| Crystal | Case | Method | Remark | Result |
|---|---|---|---|---|
| Mo impurity at the hcp Ru (20$\bar{2}$1)[1$\bar{2}$10] symmetric tilt GB | substitutional solute on the Ru site, 4.18 atoms nm⁻² | PBEsol + Landauer transport | the same calculation in r2SCAN missed its lab check on pure metals' clean boundaries; may not be converged | ΔRA relative to the clean boundary 0.102 fΩ m²; ASR (area-specific resistance) 0.574 fΩ m²; R̄ 46.2 %; G/A (Landauer) 0.8048 ×10¹⁵ S/m² |
| asymmetric Σ75 boundary between bcc Mo grains with (3 $\bar{4}$ 0) and (2 $\bar{1}$1 10) boundary planes, misorientation 52.2°, with an interstitial C atom | site no. 72 of 140 in order of increasing energy from a machine-learning potential, 0.67 solutes per nm² | r²SCAN + Landauer transport | this method missed its lab check on pure metals' clean boundaries | ΔRA relative to the clean boundary 0.009 fΩ m²; ASR (area-specific resistance) 0.954 fΩ m²; average electron reflection coefficient, incident from the (3 $\bar{4}$ 0) grain 53.3 %; average electron reflection coefficient, incident from the (2 $\bar{1}$1 10) grain 52.5 %; G/A (Landauer) 0.5546 ×10¹⁵ S/m² |
| Cl at the Σ7 (321)[-111] symmetric tilt grain boundary in fcc Cu | substituting for Cu, 4.18 solute atoms per nm² | LAK + Landauer transport | the same calculation in r2SCAN missed its lab check on pure metals' clean boundaries; the solute changed the boundary's structure; may not be converged | ΔRA relative to the clean boundary 0.944 fΩ m²; ASR (area-specific resistance) 1.11 fΩ m²; R̄ 55.8 %; G/A (Landauer) 0.5044 ×10¹⁵ S/m² |